1. In3Pt2IrY3 in #189: DFT (r2SCAN) stiffness matrix element C11 156 GPa, stiffness matrix element C12 95.5 GPa, stiffness matrix element C13 97.5 GPa, stiffness matrix element C33 124 GPa, stiffness matrix element C44 47.5 GPa
2. Ta2Sc3C4 in #12: DFT (r2SCAN) stiffness matrix element C11 280 GPa, stiffness matrix element C12 88.9 GPa, stiffness matrix element C13 81.7 GPa, stiffness matrix element C22 368 GPa, stiffness matrix element C23 79.2 GPa, stiffness matrix element C33 374 GPa
3. C9H13FN6O3 in P-1: r2SCAN+rVV10 stiffness matrix element C45 -1.8 GPa, stiffness matrix element C46 -1.4 GPa, stiffness matrix element C56 -1.8 GPa
4. Sn12YLa3 in #123: DFT (r2SCAN) stiffness matrix element C11 81.0 GPa, stiffness matrix element C12 49.6 GPa, stiffness matrix element C13 49.8 GPa, stiffness matrix element C33 81.7 GPa, stiffness matrix element C44 34.8 GPa, stiffness matrix element C66 33.6 GPa
5. Os4LaB4 in #86: DFT (r2SCAN) stiffness matrix element C11 381 GPa, stiffness matrix element C12 204 GPa, stiffness matrix element C13 188 GPa, stiffness matrix element C33 488 GPa, stiffness matrix element C44 129 GPa, stiffness matrix element C66 133 GPa
6. BaCaFeN2 in C2/m: DFT (r2SCAN) stiffness matrix element C11 126 GPa, stiffness matrix element C12 33.2 GPa, stiffness matrix element C13 26.7 GPa, stiffness matrix element C22 111 GPa, stiffness matrix element C23 51.9 GPa, stiffness matrix element C33 71.3 GPa
7. Y2(SeO3)3 in P-1: DFT (r2SCAN) stiffness matrix element C45 -0.6 GPa, stiffness matrix element C46 -1.4 GPa, stiffness matrix element C56 -2.6 GPa
8. MoC4O4F6 in #2: r2SCAN+U+rVV10 stiffness matrix element C45 -0.1 GPa, stiffness matrix element C46 0.5 GPa, stiffness matrix element C56 -3.3 GPa
9. TaScC in #59: DFT (r2SCAN) stiffness matrix element C11 290 GPa, stiffness matrix element C12 85.3 GPa, stiffness matrix element C13 67.6 GPa, stiffness matrix element C22 471 GPa, stiffness matrix element C23 68.3 GPa, stiffness matrix element C33 148 GPa
10. Nd2Zn6Ge3 in P-62m: DFT (r2SCAN) stiffness matrix element C11 168 GPa, stiffness matrix element C12 49.3 GPa, stiffness matrix element C13 46.1 GPa, stiffness matrix element C33 156 GPa, stiffness matrix element C44 57.0 GPa
11. B8O in #6: DFT (r2SCAN) stiffness matrix element C11 494 GPa, stiffness matrix element C12 48.2 GPa, stiffness matrix element C13 88.5 GPa, stiffness matrix element C22 519 GPa, stiffness matrix element C23 114 GPa, stiffness matrix element C33 437 GPa
12. Ge3MoF9 in #9: r2SCAN+U stiffness matrix element C44 6.6 GPa, stiffness matrix element C55 10.0 GPa, stiffness matrix element C66 4.3 GPa, stiffness matrix element C15 -9.1 GPa, stiffness matrix element C25 -0.1 GPa, stiffness matrix element C35 2.2 GPa
13. YCa2Sr3Te6 in #12: r2SCAN+rVV10 stiffness matrix element C11 99.4 GPa, stiffness matrix element C12 13.3 GPa, stiffness matrix element C13 16.4 GPa, stiffness matrix element C22 76.3 GPa, stiffness matrix element C23 39.4 GPa, stiffness matrix element C33 73.3 GPa
14. C32H36N8O2Tl2 in #2: r2SCAN+rVV10 stiffness matrix element C44 7.9 GPa, stiffness matrix element C55 5.1 GPa, stiffness matrix element C66 4.4 GPa, stiffness matrix element C14 -2.0 GPa, stiffness matrix element C15 0.0 GPa, stiffness matrix element C16 3.2 GPa
15. MoVC in #156: DFT (r2SCAN) stiffness matrix element C11 511 GPa, stiffness matrix element C12 120 GPa, stiffness matrix element C13 149 GPa, stiffness matrix element C33 480 GPa, stiffness matrix element C44 119 GPa, stiffness matrix element C14 -27.8 GPa
16. Ga2Al2GeO8 in C2/m: DFT (r2SCAN) stiffness matrix element C44 84.3 GPa, stiffness matrix element C55 79.0 GPa, stiffness matrix element C66 111 GPa, stiffness matrix element C15 -17.5 GPa, stiffness matrix element C25 -8.3 GPa, stiffness matrix element C35 -15.7 GPa
17. Ni2Hf2Mg in #127: DFT (r2SCAN) stiffness matrix element C11 176 GPa, stiffness matrix element C12 110 GPa, stiffness matrix element C13 93.4 GPa, stiffness matrix element C33 193 GPa, stiffness matrix element C44 54.2 GPa, stiffness matrix element C66 71.9 GPa
18. RuMn in #221: DFT (r2SCAN) stiffness matrix element C11 302 GPa, stiffness matrix element C12 159 GPa, stiffness matrix element C44 155 GPa
19. LaGeS3 in P21/c: DFT (r2SCAN) stiffness matrix element C11 63.3 GPa, stiffness matrix element C12 36.0 GPa, stiffness matrix element C13 31.1 GPa, stiffness matrix element C22 80.1 GPa, stiffness matrix element C23 42.7 GPa, stiffness matrix element C33 71.0 GPa
20. Cu2Ir3RuB3 in #38: DFT (r2SCAN) stiffness matrix element C11 514 GPa, stiffness matrix element C12 165 GPa, stiffness matrix element C13 188 GPa, stiffness matrix element C22 485 GPa, stiffness matrix element C23 189 GPa, stiffness matrix element C33 325 GPa
21. AgAsSe in #62: r2SCAN+rVV10 stiffness matrix element C44 17.3 GPa, stiffness matrix element C55 17.6 GPa, stiffness matrix element C66 0.3 GPa
22. Fe3(PO4)2·8H2O in #12: r2SCAN+U+rVV10 stiffness matrix element C11 100 GPa, stiffness matrix element C12 25.4 GPa, stiffness matrix element C13 48.9 GPa, stiffness matrix element C22 57.0 GPa, stiffness matrix element C23 32.4 GPa, stiffness matrix element C33 115 GPa
23. C9H9N3O2 in #2: r2SCAN+rVV10 stiffness matrix element C45 -0.5 GPa, stiffness matrix element C46 0.2 GPa, stiffness matrix element C56 1.1 GPa
24. Nb2P5 in Pnma: DFT (r2SCAN) stiffness matrix element C44 72.4 GPa, stiffness matrix element C55 75.6 GPa, stiffness matrix element C66 126 GPa